First-principles data

compound  case  functional  remark  result
removal of one chlorine atom from an isolated HfCl₄(CO) molecule to leave HfCl₃(CO)  -  PBE0-D3(BJ)//ωB97X-D3(BJ)  not checked against measurements  BDE(0 K) 4.47 eV
densified amorphous SiO2  reaction Si-O + H2O → Si-OH + H-O of one molecule with one Si-O bond, at one 1.62 Å bond picked as typical, with the attacked Si bonded to 4 O, and the leaving O to 2 Si at an angle of 137° to the bond, in the product  r²SCAN+rVV10  the glass is a bond-switching model; other bonds change too; the attacked bond doesn't fully break  attacked-Si Bader charge 3.27 e; Bader charge on the leaving O atom -1.48 e; partial charge (Bader) on the molecule's O -1.48 e; transferred-H Bader charge 0.66 e
third intermediate in the aqueous cleavage of the Si-Si bond of Si(SiH3)F2-SiH3 (a cluster model of silicon) by water (helped by ethylenediamine)  3 further explicit waters, etchant at 1 mol/L, associative path; at this point: with the bond broken and a new group on the center  B3LYP-D4/C-PCM  -  Si–Si distance to the leaving group 4.599 Å; new-bond length d(Si–O) 1.576 Å; angle of the new bond relative to the bond to the leaving group 88 °
hcp Ru(0001) / 4 atomic planes of fcc Rh(111) / hcp Ru(0001) junction  ordered bottom → top, strained ≤0.4%, close-packed directions in parallel  r²SCAN  this method missed its lab check; an idealized interface; it has moments that may be an artifact  work of adhesion between the Rh and the upper Ru 5.12 J m-2
amorphous In-Zn oxide (In:Zn = 1:1)  H atom (neighbours Zn at 1.65 Å (which has 4 O), Zn at 1.81 Å (4 O); nearest O at 2.47 and 2.47 Å) at interstitial H (charge -1; as H on metal; nearest metals Zn at 1.7 Å, Zn at 1.8 Å, In at 2.8 Å, Zn at 2.9 Å and Zn at 3.1 Å)  r²SCAN  such values missed their lab check, which had only other elements; a learned potential made the glass; usually not the lowest form at this charge  C_Q (e²qQ/h) of ²H 0.064 MHz; η (EFG) 0.10
In-Ga-Zn oxide (amorphous, 3:1:1 metal atomic ratio)  O atom (neighbours In at 2.15 Å (which has 5 O), In at 2.17 Å (4 O), In at 2.24 Å (5 O), In at 2.43 Å (7 O); 2.84 Å from the defect) at an O vacancy holding two H (charge 0; as two H on metals; the missing O was bonded to 3 In; nearest metals In at 2.0 Å, In at 2.2 Å, In at 2.5 Å, Zn at 2.6 Å and In at 3.6 Å)  r²SCAN ΔSCF  not checked against measurements; a learned potential made the glass  O 1s core-level binding energy shift relative to the O average in the defect-free film 0.09 eV
β-ZrF₄(100) with one additional formula unit of ZrF₄  reaction Zr* + TMEDA(g) → Zr(TMEDA)* (TMEDA = tetramethylethylenediamine) at the added Zr atom (originally bonded to 6 F), in-plane supercell area: 1.54 nm2  ωB97M-V//r²SCAN+rVV10  not checked against measurements  reaction energy of the ligand's uptake -2.90 eV
Ge (Fd-3m) with Sb on 3.12% of the Ge sites (1.4×10²¹ cm⁻³)  periodic array of neutral dopants, at the undoped r2SCAN lattice, no spin-orbit coupling, conduction band edge taken at L  HSE06 on r²SCAN geometries  this method missed its lab check; the band edge that is followed isn't the host's outermost in this method  calculated electron-induced band gap change in the pristine host (jellium model, equal carrier density) -0.025 eV
gaseous Al(OiPr)⁺  doublet, cation of: isopropoxoaluminium  ωB97X-D3(BJ)  -  zero point energy (ZPE) 2.697 eV
AlH(CH₃)F* dissociation to Al(CH₃)F* + H* on the IrAl(110) surface exposing both Al and Ir  -  optB88-vdW//rev-vdW-DF2  the same calculation in rev-vdW-DF2 missed its lab check; a bond is so stretched that an adsorbate may be little more than its pieces; no saddle was found on the path  energy of the highest point on the proposed path relative to the adsorbed reactant 0.24 eV
aqueous Ge–N bond cleavage by H2O in Ge(OH)₃-NH₂ (oxidized Ge nitride surface cluster)  extra explicit H2O: 3, medium: pure water, mechanism: associative  ωB97M-V/SMD//B3LYP-D4  this method missed its lab check; the change with temperature is unreliable  effective activation Gibbs energy at 80 °C (maximum rise above the lowest preceding minimum, reactants included) 54.7 kJ/mol; lg(k/s⁻¹) per bond from Eyring theory in pure H2O at 80 °C 4.8; effective activation Gibbs energy at 160 °C (maximum rise above the lowest preceding minimum, reactants included) 69.3 kJ/mol; lg(k/s⁻¹) per bond from Eyring theory in pure H2O at 160 °C 4.6
gas-phase dissociation InCl2(StBu) → InCl2 + StBu  -  B2GP-PLYP-D3(BJ)//ωB97X-D3(BJ)  not checked against measurements  BDE(0 K) 2.94 eV
gaseous SiBr⁻  triplet, anion of: bromosilylidyne radical  B2GP-PLYP-D3(BJ)//ωB97X-D3(BJ)  the singlet is spin-contaminated, so the true gap is probably about twice this  E(singlet) − E(triplet) 0.24 eV
amorphous In-Ga oxide (In:Ga = 3:1)  Ga atom (bonded to 5 O; 2.69 Å from the defect) at an O vacancy holding one H (charge -1; as H on metal; the missing O was bonded to 3 In and 1 Ga; nearest metals Ga at 1.3 Å, In at 1.7 Å, In at 2.6 Å, In at 2.6 Å and In at 3.7 Å)  r²SCAN  not checked against measurements; a learned potential made the glass; metals trap two of the electrons, and in HSE06 such forms are almost never as stable as charge +1; without the cell's charged background, about 0.2 eV higher per unit of positive charge; with the core hole its sign may differ  ΔEB(Ga 1s, initial state) with respect to the pristine-film Ga average 0.23 eV; initial-state chemical shift of the Ga 1s XPS binding energy from the same atom's defect-free value 0.03 eV
Mg-doped wurtzite ZnO with Mg on 50% of cation sites  unstressed, one Zn₂₄Mg₂₄O₄₈ SQS, uniform polarity inversion across the flat-layer hexagonal state  PBEsol  the same calculation in r2SCAN+rVV10 missed its lab check; real films switch at far lower fields  intrinsic coercive field for forward switching, from the steepest slope of the energy path 9.5 MV/cm; backward intrinsic coercive field (maximum-slope estimate from the switching path) 9.6 MV/cm
model native oxide of W: a-WO₃, 4.1 OH nm⁻²  reaction MoO2Cl2 → MoO2Cl* + Cl*, 1.46 nm² periodic slab model  optB88-vdW//r²SCAN+rVV10  not checked against measurements; one patch of a glass that a learned potential made  reaction energy to the adsorbed products, relative to the separated reactants -0.61 eV